First-principles data

electron-attachment-induced cleavage of vapor-phase SeI$_2$ into neutral SeI and the atomic iodine anion
functional: CCSD(T)//ωB97X-D3(BJ)
remark: not checked against measurements
thermochemical threshold energy at 0 K: -1.48 eV

a single Ni adatom on one layer of pseudomorphic Ni on Cu(100)
functional: transition-state theory on r²SCAN+rVV10 with PBEsol's prefactor
remark: not checked against measurements; the added element's arrangement is assumed
rate per path of hopping in the easiest direction (25 °C): 0.037 s⁻¹
rate per path of hopping in the easiest direction (100 °C): 25 s⁻¹
rate per path of hopping in the easiest direction (250 °C): 42000 s⁻¹
rate per path of hopping in the easiest direction (400 °C): 2.6e+06 s⁻¹